First-principles data

Task: estimate the r2SCAN result for Va_{Au}^0 (3-fold site) in Sr2Au6Ge3 (P31m, trigonal) (33-site supercell).
Answer: density of states N(E) averaged over approximately E_F ± 0.4 eV 0.388 states/eV per atom

Q: What does PBEsol+DMFT give for Pt5Pd(110) (P4/mmm, tetragonal) (t_film = 3.9 Å)?
A: The largest local d moment surviving at long times in the paramagnet is 0.078 μ_B, the largest equal-time local magnetic moment of any d shell is 0.747 μ_B and the m*/m_band is 1.022.

Task: estimate the r²SCAN+D3(BJ) result for Bi_{Te} in ordered SnS1.5Te0.5 (P3m1, trigonal) (1 out of 4).
Answer: density of states N(E) averaged over approximately E_F ± 0.4 eV 0.233 states/eV per atom

Q: What does PBE0 give for Va_{Zn}^0 (site 2 of 2) in Cd5Zn2S7 (Cm, monoclinic) (28-site supercell) (remark: doubtful: the moment doesn't fit the electron count, so bands are partly filled on this k-mesh)?
A: The theoretical largest gap near E_F is 1.644 eV, the theoretical energy separation between the highest filled and lowest empty states is 0.000 eV, the total spin magnetic moment of the cell is 1.5 μ_B and the maximum site-projected spin moment is 0.367 μ_B.

Q: What does PBEsol give for hexalithium uranate(10-11) (R-3m, rhombohedral) (t_film = 10.3 Å)?
A: The theoretical bandgap energy is 2.21 eV.

Q: What does HSE12s give for WVO4(010) (Pmn2_1, orthorhombic) (t_film = 9.4 Å) (remark: doubtful: the k-mesh, or the interpolation on it, may be too coarse)?
A: The magnetic moment is 0.29 μB per atom.

Q: What does r2SCAN give for Si_{Zn} in Ti2ZnN (P6_3/mmc, hexagonal) (12.5% Si doping)?
A: The density of states N(E) averaged over approximately E_F ± 0.4 eV is 0.449 states/eV per atom.

Task: estimate the MEAM (force field) result for Pt4Cu5(100) (I4/mmm, tetragonal) (t_film = 3.9 Å).
Answer: surface energy per unit area 1.69 J/m^2

Task: estimate the r2SCAN result for YAgSSe (R-3m, rhombohedral).
Answer: volume per atom 23.3 Å³ per atom

Q: What does HSE06 give for BaSc2HfO6 (Pmc2_1, orthorhombic)?
A: The E_f is -3.43 eV/atom.

Task: estimate the DD-RSH-CAM result for W_{V} in calcium orthovanadate (C2/m, monoclinic) (1 out of 8).
Answer: theoretical energy separation between the highest filled and lowest empty states 5.030 eV, total spin magnetic moment of the cell 1 μ_B and maximum site-projected spin moment 0.808 μ_B

Task: estimate the SevenNet-0 (machine-learned potential) result for Ti5Fe4Ga(101) (P4/mmm, tetragonal) (t_film = 5.7 Å).
Answer: surface energy per unit area 2.15 J/m^2

Q: What does mBEEF give for ZrAgPdSn (F-43m, cubic)?
A: The theoretical bandgap energy is 0.00 eV.

Task: estimate the HSE06 result for NiCuAl(001) (Cmcm, orthorhombic) (t_film = 3.8 Å).
Answer: theoretical bandgap energy 0.00 eV

Q: What does PBEsol give for ZrMoWO8 (Cm, monoclinic)?
A: The polarization-averaged long-wavelength refractive index is 2.022.

Q: What does HSE06 give for Ru_{Rh} in Hf2Ti3Rh (R-3m, rhombohedral) (1 out of 4)?
A: The density of states N(E) averaged over approximately E_F ± 0.4 eV is 1.010 states/eV per atom.